| Crystal | Case | Theory | Remark | CBM depth below vacuum [eV] |
|---|---|---|---|---|
| Sn2HfS4Se2 | 2D sheet | HSE06@PBE | doubtful | 5.5 |
| ordered TiSe1.5S0.5 | 2D sheet, +1.5% biaxial strain in its plane | PBE+rVV10L | - | 5.7 |
| BiSbTe3 | 2D sheet | WC | - | 4.4 |
| ZrS2 | 2D sheet, +1.5% uniaxial strain along a shortest lattice vector, other dimensions held | hybrid DFT (HSE06) | - | 5.1 |
| BiSb3Te6 | 2D sheet | DFT-PBE | - | 4.4 |
| WSeTe | 2D sheet, on the lattice of TiSeTe | DFT (LDA) | - | 4.6 |
| Mo3S5Te | 2D sheet | DFT-PBE | doubtful | 4.9 |
| ordered W0.5Mo0.5Se2 | 2D sheet, +1.5% biaxial strain in its plane | DFT-PBE | - | 3.8 |
| Bi2Se3 | sheet, +3% biaxial strain in its plane | hybrid DFT (HSE06) | - | 5.4 |
| Re2WS6 | 2D sheet | revPBE | - | 4.2 |
| ordered In0.75Ga0.25Se | 2D sheet, +1% biaxial strain in its plane | revPBE+D3 | doubtful | 3.9 |
| SnSSe | 2D sheet, +0.75% uniaxial strain in its plane, at right angles to a shortest lattice vector | DFT (r2SCAN) | doubtful | 5.5 |
| PbO | 2D sheet, +2% uniaxial strain along a shortest lattice vector | LAK | doubtful: the cell isn't fully relaxed | 1.8 |
| MoSSe | sheet | DFT (LDA) | doubtful | 4.2 |
| HfSO4 | 2D sheet | PW91 | - | 4.7 |
| GeSe | 2D sheet | WC | - | 3.4 |
| Sb2SeTe2 | 2D sheet, -0.5% biaxial strain in its plane | DFT-PBEsol | doubtful | 4.6 |
| GeBiSbTe4 | 2D sheet, +3% biaxial strain in its plane | DFT-PBEsol | doubtful | 4.7 |
| Zn2ClBr3 | sheet | DFT-PBEsol | - | 3.2 |
| NbBiSn2O6 | 2D sheet, +1.6% biaxial strain in its plane | DFT-PBEsol | - | 2.9 |
| RhTaS4 | 2D sheet | rSCAN | - | 5.5 |
| H2MnO2 | 2D sheet, +1% biaxial strain in its plane | DFT-PBEsol | - | 1.6 |
| As2S3 | 2D sheet | DFT-PBEsol | - | 3.5 |
| ScBCO | 2D sheet, on the lattice of GaBCO | DFT (LDA) | doubtful | 4.9 |